Computed values

rev-vdW-DF2//r2SCAN+rVV10 run on amorphous Al2O3 with 7.2 OH per nm² plus the O-WF5* groups left by O-H* + WF6 → O-WF5* + HF, reaction WF5* + H2 → WHF4* + HF, 1.11 nm² supercell (remark: not checked against measurements; one patch of a glass that a learned potential made; the precursor's own reaction is doubtful; the slab has a lower form) finished: activation barrier (from the adsorbed state) = 1.70 eV, transition-state energy (relative to the separated reactants) = 1.59 eV, reaction energy (from the separated reactants to the adsorbed products) = 0.77 eV, reaction energy (from the separated reactants to the separated products) = 1.59 eV, desorption energy of the gaseous product = 0.82 eV
RPBE//r2SCAN+rVV10 run on otherwise H-covered Si(110), reaction BH3(g) → BH2* + H* (dissociative adsorption) at two bonded surface atoms (bare Si and bare Si), 1.25 nm² cell (remark: r2SCAN+rVV10 missed its lab check on barriers; a higher saddle may lie on the way; the saddle covers only a later part of the step) finished: activation barrier (from the start of the path) = 0.03 eV, transition-state energy (relative to the separated reactants) = -1.34 eV, reverse barrier = 0.33 eV
optB88-vdW//r2SCAN+rVV10 run on amorphous SiO2 with 4.1 Si-CH3 per nm², reaction RuO4 → RuO4* (with its Ru=O added across a bond of the surface's Si, which opens), 1.45 nm² cell (remark: r2SCAN+rVV10 missed its lab check on barriers; a lower, reacted state exists; may include the release of crowding strain; one patch of a glass that a learned potential made; the slab may have a lower form) finished: activation barrier (from the adsorbed state) = 1.89 eV
r2SCAN+rVV10 run on otherwise clean GaAs(001)-c(4×4)α, reaction H2(g) + CH3* → H* + CH4(g) (exchange with a surface group; the molecule's H atom bonds to the surface group's C atom, and the rest of the molecule stays on the surface) at a surface Ga atom, a neighbouring As bears H, the dimer is the middle one of its block, 1.28 nm² cell (remark: not checked against measurements) finished: activation barrier (from the adsorbed state) = 1.84 eV, transition-state energy (relative to the separated reactants) = 1.80 eV, reverse barrier (from the adsorbed products) = 2.27 eV
ωB97M-V//r2SCAN+rVV10 run on Si0.5Ge0.5(100)-(2×1) slab with one Cl adsorbed on each atom of the surface dimers, reaction SiHCl3 → SiHCl2* + Cl* (opening one of the surface's Si-Ge bonds), 1.22 nm² supercell (remark: r2SCAN+rVV10 missed its lab check on barriers; a lower path may exist; one random arrangement of the alloy) finished: activation barrier (from the adsorbed state) = 2.68 eV, transition-state energy (relative to the separated reactants) = 2.36 eV
r2SCAN+rVV10 run on bare Cu(111), reaction MoCl5 → MoCl4* + Cl* at a full inhibitor layer of acetic acid (bound by AcOH → C2H3O2* + ½ H2; 6.7 per nm²), 1.48 nm² cell (remark: not checked against measurements; the adsorbed precursor is ionized, so this holds only at about one per cell; the inhibitors move aside, over an unknown barrier) finished: activation barrier (from the adsorbed state) = 1.17 eV
RPBE//r2SCAN+rVV10 run on β-phase Si3N4(0001) with surface group densities of 6.0 nm⁻² (NH2) and 6.0 nm⁻² (NH), reaction N-H* + SiMe3(NMe2) → N-SiMe3* + HNMe2 (first ligand exchange), 1.50 nm² surface cell (remark: r2SCAN+rVV10 missed its lab check on barriers) finished: activation barrier (from the adsorbed state) = 2.22 eV, transition-state energy (relative to the separated reactants) = 2.48 eV, reverse barrier (from the adsorbed products) = 2.17 eV, overall barrier (largest rise from any state to a later one, desorption included) = 2.48 eV
RPBE//r2SCAN+rVV10 run on otherwise H-covered Ge(001)-2×1, strained by −1.5% in its plane, reaction Cl* + H* → HCl(g) (recombinative desorption) at the two atoms of one dimer (Ge-Cl and Ge-H), 2.48 nm² cell (remark: r2SCAN+rVV10 missed its lab check on barriers) finished: activation barrier = 1.50 eV, reverse barrier (from the adsorbed products) = 0.06 eV, overall barrier (largest rise from any state to a later one, desorption included) = 1.50 eV